Simulation summary

Calculations on the Si adatom on Ni/Si-terminated fluorite NiSi2(331) (unreconstructed surface, lowest-energy termination) with r²SCAN + transition-state theory with r²SCAN vibrations (remark: this method missed its lab check on pure metals' adatoms; this ideal face wouldn't be stable in equilibrium) yield a lg D_defect (D in cm²/s, 300 °C, along [-110]) of -8.6. With RPBE + transition-state theory with r²SCAN vibrations, we obtain for the Si adatom on the Pt-terminated (101) surface of I4/mmm Pt2Si (unreconstructed surface, lowest-energy termination) (remark: the same calculation in r2SCAN missed its lab check on pure metals' adatoms; this ideal face wouldn't be stable in equilibrium) a log10 of the surface-defect hopping diffusivity in cm²/s at 300 °C, transverse to [010] of -5.8, a lg(δD) for surface mass transport, δD in cm³/s, T = 100 °C, across [010], stoichiometric crystal of -27.9, a lg(δD) for surface mass transport, δD in cm³/s, T = 300 °C, across [010], stoichiometric crystal of -21.7 and a lg(δD) for surface mass transport, δD in cm³/s, T = 400 °C, across [010], stoichiometric crystal of -20.0. Calculations on Al vacancy in Pt2Al3 (P-3m1) with r²SCAN + transition-state theory with r²SCAN vibrations (remark: this method missed its lab check on diffusion in compounds) yield a log10 of the defect diffusivity in the basal plane in cm²/s at 300 °C of -11.9. Calculations on the Si-site vacancy at the Hf/Si-terminated surface of the FeB-type HfSi(001) slab (unreconstructed surface, lowest-energy termination) with r²SCAN + transition-state theory with r²SCAN vibrations (remark: this method missed its lab check on pure metals' adatoms; uses lower magnetic states in which it wasn't relaxed; this ideal face wouldn't be stable in equilibrium) yield a lg D_defect (D in cm²/s, 300 °C, along [010]) of -21.4, a log10(δD_s / cm³ s⁻¹) at 100 °C along [010], stoichiometric crystal of -61.8, a log10(δD_s / cm³ s⁻¹) at 300 °C along [010], stoichiometric crystal of -43.2 and a log10(δD_s / cm³ s⁻¹) at 400 °C along [010], stoichiometric crystal of -38.1. Calculations on the Al adatom on the Al/Cu-terminated (20-1) surface of C2/m CuAl (top atoms rearranged to the lowest-energy geometry found in the as-cut cell, unit cell with β = 125°) with r²SCAN + transition-state theory with r²SCAN vibrations (remark: this method missed its lab check on pure metals' adatoms; this form of the face wouldn't be stable in equilibrium) yield a log10 of the surface-defect hopping diffusivity in cm²/s at 300 °C, transverse to [0-10] of -10.7, a lg(δD) for surface mass transport, δD in cm³/s, T = 100 °C, across [0-10], stoichiometric crystal of -27.7, a lg(δD) for surface mass transport, δD in cm³/s, T = 300 °C, across [0-10], stoichiometric crystal of -21.0 and a lg(δD) for surface mass transport, δD in cm³/s, T = 400 °C, across [0-10], stoichiometric crystal of -19.2. With PBEsol + transition-state theory with r²SCAN vibrations, we obtain for the Al adatom on Al/Y-terminated D019 Al3Y(0001) (unreconstructed surface) (remark: the same calculation in r2SCAN missed its lab check on pure metals' adatoms; this ideal face wouldn't be stable in equilibrium) a base-10 logarithm of the defect diffusion coefficient (cm²/s) at 300 °C of -7.1. With r²SCAN + transition-state theory with r²SCAN vibrations, we obtain for the Si vacancy on Si-terminated C40 TaSi2(10-11) (top atoms shifted to the lowest form found in the cut's own cell) (remark: this method missed its lab check on pure metals' adatoms; its lowest form is 2 × Si vacancy plus Si adatom; a lower path may exist) a lg D_defect (D in cm²/s, 300 °C, along [010]) of -12.2, a log10(δD_s / cm³ s⁻¹) at 100 °C along [010], stoichiometric crystal of -32.1, a log10(δD_s / cm³ s⁻¹) at 300 °C along [010], stoichiometric crystal of -24.3 and a log10(δD_s / cm³ s⁻¹) at 400 °C along [010], stoichiometric crystal of -22.2. With PBEsol + transition-state theory with r²SCAN vibrations, we obtain for V_La–V_Si complex in LaSi2 (lanthanum silicide) (I41/amd) (remark: the same calculation in r2SCAN missed its lab check on diffusion in compounds; a lower path may exist) a log10 of the defect diffusivity in the basal plane in cm²/s at 300 °C of -19.4. Calculations on V_Cu–V_Al complex in Cu-Al compound Cu3Al (Pmmn) (with b the longer of the a and b axes) with RPBE + transition-state theory with r²SCAN vibrations (remark: the same calculation in r2SCAN missed its lab check on diffusion in compounds; its lowest form is 2 × Cu vacancy plus Cu on Al's site; a lower path may exist) yield a log₁₀ of the defect's own diffusivity parallel to c (cm²/s, not multiplied by defect concentration) at 300 °C of -9.3. Calculations on the V_Al defect in Al-W compound Al5W (P6322) with RPBE + transition-state theory with r²SCAN vibrations (remark: the same calculation in r2SCAN missed its lab check on diffusion in compounds) yield a log₁₀ of the defect's own diffusivity parallel to c (cm²/s, not multiplied by defect concentration) at 300 °C of -8.1. Calculations on the V_Si defect in LuSi (lutetium silicide) (Cmcm) with r²SCAN + transition-state theory with r²SCAN vibrations (remark: this method missed its lab check on diffusion in compounds) yield a log₁₀ of the defect's own diffusivity parallel to c (cm²/s, not multiplied by defect concentration) at 300 °C of -9.6. Calculations on the Si-site vacancy at the Rh/Si-terminated surface of the MnP-type RhSi(101) slab (most stable rearrangement of the surface atoms found with 1×1 periodicity) with RPBE + transition-state theory with r²SCAN vibrations (remark: the same calculation in r2SCAN missed its lab check on pure metals' adatoms; a lower path may exist) yield a log10 of the surface-defect hopping diffusivity in cm²/s at 300 °C, transverse to [010] of -21.2, a lg(δD) for surface mass transport, δD in cm³/s, T = 100 °C, across [010], stoichiometric crystal of -51.1, a lg(δD) for surface mass transport, δD in cm³/s, T = 300 °C, across [010], stoichiometric crystal of -36.0 and a lg(δD) for surface mass transport, δD in cm³/s, T = 400 °C, across [010], stoichiometric crystal of -31.8.